First-principles data

crystal, symmetry, case, theory, result, experimental value
BaGa6, #123, -, r2SCAN, density ρ 5.930 g cm⁻³; average nearest-neighbour interatomic distance 2.631 angstrom; a-axis length 4.437 angstrom; unit-cell parameter c 7.904 angstrom; mean Ba-site bond distance (CN = 16) 3.466 angstrom, -
Au4Mg3Zr, #229, -, r2SCAN, density ρ 10.79 g cm⁻³; average nearest-neighbour interatomic distance 2.876 angstrom; a-axis length 6.642 angstrom; mean Au-site bond distance (CN = 8) 2.876 angstrom, -
SbTaTi2, #123, -, r2SCAN, density ρ 9.204 g cm⁻³; average nearest-neighbour interatomic distance 2.865 angstrom; a-axis length 3.463 angstrom; unit-cell parameter c 5.992 angstrom; mean Ta-site bond distance (CN = 10) 2.886 angstrom, -
CHfInTiV, #47, -, r2SCAN, density ρ 8.617 g cm⁻³; average nearest-neighbour interatomic distance 2.269 angstrom; average nearest-neighbor distance around Ti (CN = 2) 2.171 angstrom; average nearest-neighbor distance around V (CN = 2) 1.987 angstrom, -
vacancy-ordered double perovskite Cs2PtBr6, Fm-3m, -, r2SCAN, density ρ 4.960 g cm⁻³; average nearest-neighbour interatomic distance 2.791 angstrom; a-axis length 10.80 angstrom; mean Pt-site bond distance (CN = 6) 2.496 angstrom, "a = 10.63 Å (K2PtCl6 type, cubic, X-ray powder diffraction)"
rock-salt PbSe, #225, (110) plane strained biaxially by +0.5%, r2SCAN+rVV10, density ρ 8.159 g cm⁻³; average nearest-neighbour interatomic distance 3.072 angstrom; shortest Pb–X distance (X in the first shell) 3.072 angstrom; maximum distance from Pb to its first-shell neighbors 3.085 angstrom; lattice strain Δd/d0 of the (110) planes -0.370 %, "unstrained PbSe (clausthalite, Fm-3m): density 8.1 g/cm³ (288 K)"
Bi2GeTe4, #166, -, r2SCAN+rVV10, density ρ 7.306 g cm⁻³; average nearest-neighbour interatomic distance 3.027 angstrom; a-axis length 4.333 angstrom; unit-cell parameter c 41.98 angstrom; mean Ge-site bond distance (CN = 6) 2.997 angstrom, "density 7.512 g/cm³ (trigonal, X-ray density), a = 4.322 Å (trigonal)"
ordered Al1.5In0.5S3, #8, -, HSE06, density ρ 2.499 g cm⁻³; average nearest-neighbour interatomic distance 2.254 angstrom; a-axis length 12.60 angstrom; b-axis lattice constant 6.771 angstrom; unit-cell parameter c 7.017 angstrom; conventional-cell β 120.5 degrees, -
CuGe2SrZn, #119, -, r2SCAN, density ρ 6.269 g cm⁻³; average nearest-neighbour interatomic distance 2.678 angstrom; a-axis length 4.261 angstrom; unit-cell parameter c 10.56 angstrom; mean Zn-site bond distance (CN = 4) 2.530 angstrom, -
CSnTiZr, #186, -, r2SCAN, density ρ 6.797 g cm⁻³; average nearest-neighbour interatomic distance 2.397 angstrom; a-axis length 3.274 angstrom; unit-cell parameter c 14.20 angstrom; mean Ti-site bond distance (CN = 3) 2.166 angstrom, -
GaSm2Zn, #123, -, PBEsol, density ρ 7.610 g cm⁻³; average nearest-neighbour interatomic distance 3.133 angstrom; a-axis length 3.620 angstrom; unit-cell parameter c 7.256 angstrom; mean Ga-site bond distance (CN = 14) 3.341 angstrom, -
ordered Rb0.5Na0.5Br, #129, -, HSE06, density ρ 2.949 g cm⁻³; average nearest-neighbour interatomic distance 2.948 angstrom; a-axis length 5.385 angstrom; unit-cell parameter c 10.42 angstrom; average nearest-neighbor distance around Na (CN = 5) 2.836 angstrom, -